Computed values

With rev-vdW-DF2, we obtain for an ordered monolayer of the alkyne C12H5F17 (R-C≡CH → RCC* + ½ H2, R = 1H,1H,2H,2H-perfluorodecyl) on bare RuAl(110) surface (2.28 molecules per nm², 2 per cell) (remark: r2SCAN+rVV10's magnetism here may be an artefact) a number of gauche defects in the chains of 0 per cell, an average number of bonds anchoring the adsorbate to the surface of 4 per molecule, a mean C_ads–Ru_surf bond length of 2.07 angstrom and a mean C_ads–Al_surf bond length of 2.23 angstrom. With rev-vdW-DF2, we obtain for an ordered monolayer of the carboxylic acid C12H25NO2 (R-COOH → RCOO* + ½ H2, R = 11-aminoundecyl) on bare Ir(111) (4.49 molecules per nm², 2 per cell) a number of gauche defects in the chains of 0 per cell, an average number of bonds anchoring the adsorbate to the surface of 2 per molecule and a mean O_ads–Ir_surf bond length of 2.11 angstrom. Calculations on an ordered monolayer of the carboxylic acid C12H24O3 (R-COOH → RCOO* + ½ H2, R = 11-hydroxyundecyl) on bare Co(0001) (4.76 molecules per nm², 1 per cell) with rev-vdW-DF2 yield a number of gauche defects in the chains of 0 per cell, an average number of bonds anchoring the adsorbate to the surface of 2 per molecule and a mean O_ads–Co_surf bond length of 1.98 angstrom. With rev-vdW-DF2, we obtain for an ordered monolayer of the carboxylic acid C9H18O2 (R-COOH → RCOO* + ½ H2, R = octyl) on bare ZrN(100) (4.77 molecules per nm², 1 per cell) a number of gauche defects in the chains of 0 per cell, an average number of bonds anchoring the adsorbate to the surface of 2 per molecule and a mean O_ads–Zr_surf bond length of 2.20 angstrom. With rev-vdW-DF2, we obtain for an ordered monolayer of the carboxylic acid C19H38O2 (R-COOH → RCOO* + H*, R = octadecyl, H* on a surface anion) on rutile SnO2, clean (110) surface (2.33 molecules per nm², 1 per cell) (remark: sensitive to the slab's thickness) a number of gauche defects in the chains of 0 per cell, an average number of bonds anchoring the adsorbate to the surface of 2 per molecule and a mean O_ads–Sn_surf bond length of 2.17 angstrom. Calculations on an ordered monolayer of the alkyne C20H38 (R-C≡CH → RCC* + ½ H2, R = octadecyl) on (111) face of bare silver (5.56 molecules per nm², 2 per cell) with rev-vdW-DF2 yield a number of gauche defects in the chains of 0 per cell, an average number of bonds anchoring the adsorbate to the surface of 3.5 per molecule and a mean C_ads–Ag_surf bond length of 2.38 angstrom. With rev-vdW-DF2, we obtain for an ordered monolayer of the sulfonic acid C10H5F17O3S (R-SO3H → RSO3* + H*, R = 1H,1H,2H,2H-perfluorodecyl, H* on a surface anion) on bare (001) surface of the monoclinic polymorph of HfO2 (3.79 molecules per nm², 1 per cell) a number of gauche defects in the chains of 0 per cell, an average number of bonds anchoring the adsorbate to the surface of 3 per molecule and a mean O_ads–Hf_surf bond length of 2.37 angstrom. Calculations on an ordered monolayer of the phosphonic acid C12H27O3P (R-PO(OH)2 → RPO3* + H2, R = dodecyl) on (111) face of bare platinum (3.75 molecules per nm², 1 per cell) with rev-vdW-DF2 yield a number of gauche defects in the chains of 0 per cell, an average number of bonds anchoring the adsorbate to the surface of 3 per molecule and a mean O_ads–Pt_surf bond length of 2.08 angstrom. With rev-vdW-DF2, we obtain for an ordered monolayer of the sulfonic acid C4H10O3S (R-SO3H → RSO3* + H*, R = butyl, H* on a surface anion) on bare (-111) surface of the monoclinic polymorph of ZrO2 (2.25 molecules per nm², 1 per cell) a number of gauche defects in the chains of 0 per cell, an average number of bonds anchoring the adsorbate to the surface of 2 per molecule and a mean O_ads–Zr_surf bond length of 2.26 angstrom. With rev-vdW-DF2, we obtain for an ordered monolayer of the phosphonic acid C11H23O3P (R-PO(OH)2 → RPO3H* + ½ H2, R = undec-10-enyl) on bare Ta(110) (4.35 molecules per nm², 1 per cell) a number of gauche defects in the chains of 0 per cell, an average number of bonds anchoring the adsorbate to the surface of 2 per molecule and a mean O_ads–Ta_surf bond length of 2.13 angstrom. With rev-vdW-DF2, we obtain for an ordered monolayer of the alkyne C10H18 (R-C≡CH → RCC* + ½ H2, R = octyl) on bare NiAl(110) surface (3.46 molecules per nm², 2 per cell) a number of gauche defects in the chains of 0 per cell, an average number of bonds anchoring the adsorbate to the surface of 5 per molecule, a mean C_ads–Ni_surf bond length of 2.02 angstrom and a mean C_ads–Al_surf bond length of 2.17 angstrom. Calculations on an ordered monolayer of the thiol C4H10S (R-SH → RS* + ½ H2, R = butyl) on (0001) face of bare titanium (5.39 molecules per nm², 2 per cell) with rev-vdW-DF2 (remark: r2SCAN+rVV10's magnetism here may be an artefact; without spin, though the layer may be magnetic) yield a number of gauche defects in the chains of 0 per cell, an average number of bonds anchoring the adsorbate to the surface of 4 per molecule and a mean S_ads–Ti_surf bond length of 2.54 angstrom. With rev-vdW-DF2, we obtain for an ordered monolayer of the phosphonic acid C10H6F17O3P (R-PO(OH)2 → RPO3H* + H*, R = 1H,1H,2H,2H-perfluorodecyl, H* on a surface anion) on bare GaN(10-10) surface (2.03 molecules per nm², 1 per cell) (remark: protons moved, so the layer isn't quite the equation's product) a number of gauche defects in the chains of 0 per cell, an average number of bonds anchoring the adsorbate to the surface of 2 per molecule and a mean O_ads–Ga_surf bond length of 1.85 angstrom. Calculations on an ordered monolayer of the sulfonic acid C4H10O3S (R-SO3H → RSO3* + ½ H2, R = butyl) on (111) face of bare rhodium (3.22 molecules per nm², 1 per cell) with rev-vdW-DF2 yield a number of gauche defects in the chains of 0 per cell, an average number of bonds anchoring the adsorbate to the surface of 3 per molecule and a mean O_ads–Rh_surf bond length of 2.21 angstrom. With rev-vdW-DF2, we obtain for an ordered monolayer of the amine C8H19N (R-NH2 → RNH2*, R = octyl) on (111) face of bare aluminum (4.84 molecules per nm², 1 per cell) a number of gauche defects in the chains of 0 per cell, an average number of bonds anchoring the adsorbate to the surface of 1 per molecule and a distance from the adsorbed molecule's N to the surface Al it is bonded to of 2.15 angstrom. With rev-vdW-DF2, we obtain for an ordered monolayer of the carboxylic acid C9H18O2 (R-COOH → RCOO* + ½ H2, R = octyl) on (111) face of bare palladium (5.09 molecules per nm², 1 per cell) (remark: r2SCAN+rVV10's magnetism here may be an artefact) a number of gauche defects in the chains of 0 per cell, an average number of bonds anchoring the adsorbate to the surface of 2 per molecule and a mean O_ads–Pd_surf bond length of 2.10 angstrom. Calculations on an ordered monolayer of the carboxylic acid C12H25NO2 (R-COOH → RCOO* + ½ H2, R = 11-aminoundecyl) on (111) face of bare nickel (4.81 molecules per nm², 1 per cell) with rev-vdW-DF2 yield a number of gauche defects in the chains of 0 per cell, an average number of bonds anchoring the adsorbate to the surface of 2 per molecule and a mean O_ads–Ni_surf bond length of 1.94 angstrom. With rev-vdW-DF2, we obtain for an ordered monolayer of the thiol C8H18S (R-SH → RS* + ½ H2, R = octyl) on (110) face of bare niobium (4.34 molecules per nm², 1 per cell) a number of gauche defects in the chains of 0 per cell, an average number of bonds anchoring the adsorbate to the surface of 4 per molecule and a mean S_ads–Nb_surf bond length of 2.59 angstrom. With rev-vdW-DF2, we obtain for an ordered monolayer of the alcohol C8H18O (R-OH → RO* + ½ H2, R = octyl) on bare Mo(110) (4.77 molecules per nm², 1 per cell) a number of gauche defects in the chains of 0 per cell, an average number of bonds anchoring the adsorbate to the surface of 3 per molecule and a mean O_ads–Mo_surf bond length of 2.21 angstrom. Calculations on an ordered monolayer of the carboxylic acid C5H10O2 (R-COOH → RCOO* + H*, R = butyl, H* on a surface anion) on rutile TiO2, clean (110) surface (3.49 molecules per nm², 2 per cell) with rev-vdW-DF2 (remark: sensitive to the slab's thickness; protons moved, so the layer isn't quite the equation's product) yield a number of gauche defects in the chains of 0 per cell, an average number of bonds anchoring the adsorbate to the surface of 1.5 per molecule and a mean O_ads–Ti_surf bond length of 2.11 angstrom. With rev-vdW-DF2, we obtain for an ordered monolayer of the aminosilane C16H37NSi (O-H* + R-SiMe2(NMe2) → O-SiMe2R* + HNMe2, R = dodecyl) on fully OH-capped 4H-SiC(0001) surface, one OH per topmost Si (3.05 molecules per nm², 1 per cell) (remark: on the hexagonally stacked one of this polytype's two terraces; the reference surface relaxed to a lower form) a number of gauche defects in the chains of 0 per cell, an average number of bonds anchoring the adsorbate to the surface of 1 per molecule and a distance from the adsorbed molecule's Si to the surface O it is bonded to of 1.68 angstrom. With rev-vdW-DF2, we obtain for an ordered monolayer of the carboxylic acid C9H18O2 (R-COOH → RCOO* + H*, R = octyl, H* on a surface anion) on bare RuO2(110) surface (3.4 molecules per nm², 2 per cell) (remark: r2SCAN+rVV10's magnetism here may be an artefact; without spin, though the layer may be magnetic) a number of gauche defects in the chains of 0 per cell, an average number of bonds anchoring the adsorbate to the surface of 1.5 per molecule and a mean O_ads–Ru_surf bond length of 2.08 angstrom. With rev-vdW-DF2, we obtain for an ordered monolayer of the carboxylic acid C11H5F17O2 (R-COOH → RCOO* + ½ H2, R = 1H,1H,2H,2H-perfluorodecyl) on bare Cu(110) (3.19 molecules per nm², 2 per cell) a number of gauche defects in the chains of 0 per cell, an average number of bonds anchoring the adsorbate to the surface of 2.5 per molecule and a mean O_ads–Cu_surf bond length of 2.01 angstrom. Calculations on an ordered monolayer of the amine C4H11N (R-NH2 → RNH2*, R = butyl) on bare TiN(100) surface (3.74 molecules per nm², 1 per cell) with rev-vdW-DF2 yield a number of gauche defects in the chains of 0 per cell, an average number of bonds anchoring the adsorbate to the surface of 1 per molecule and a distance from the adsorbed molecule's N to the surface Ti it is bonded to of 2.36 angstrom. Calculations on an ordered monolayer of the carboxylic acid C19H38O2 (R-COOH → RCOO* + H*, R = octadecyl, H* on a surface anion) on bare AlN(10-10) (4.32 molecules per nm², 2 per cell) with rev-vdW-DF2 yield a number of gauche defects in the chains of 0 per cell, an average number of bonds anchoring the adsorbate to the surface of 1.5 per molecule and a mean O_ads–Al_surf bond length of 1.84 angstrom. Calculations on an ordered monolayer of the alkyne C14H26 (Ge-H* + R-C≡CH → Ge-CH=CHR*, R = dodecyl) on Ge(111) with a full monolayer of atomic H in atop positions (4.81 molecules per nm², 2 per cell) with rev-vdW-DF2 yield a number of gauche defects in the chains of 0 per cell, an average number of bonds anchoring the adsorbate to the surface of 1 per molecule and a mean C_ads–Ge_surf bond length of 1.96 angstrom. With rev-vdW-DF2, we obtain for an ordered monolayer of the amine C8H19N (R-NH2 → RNH2*, R = octyl) on bare MgO(100) surface (4.55 molecules per nm², 2 per cell) a number of gauche defects in the chains of 0 per cell, an average number of bonds anchoring the adsorbate to the surface of 1 per molecule and a mean N_ads–Mg_surf bond length of 2.32 angstrom. Calculations on an ordered monolayer of the thiol C12H23F3S (R-SH → RS* + H*, R = 12,12,12-trifluorododecyl, H* on a surface anion) on clean wurtzite ZnO(10-10) (3.98 molecules per nm², 2 per cell) with rev-vdW-DF2 yield a number of gauche defects in the chains of 0 per cell, an average number of bonds anchoring the adsorbate to the surface of 1.5 per molecule and a mean S_ads–Zn_surf bond length of 2.34 angstrom. With rev-vdW-DF2, we obtain for an ordered monolayer of the phosphonic acid C12H27O3P (R-PO(OH)2 → RPO3H* + ½ H2, R = dodecyl) on (0001) face of bare rhenium (5.08 molecules per nm², 1 per cell) a number of gauche defects in the chains of 0 per cell, an average number of bonds anchoring the adsorbate to the surface of 3 per molecule and a mean O_ads–Re_surf bond length of 2.28 angstrom.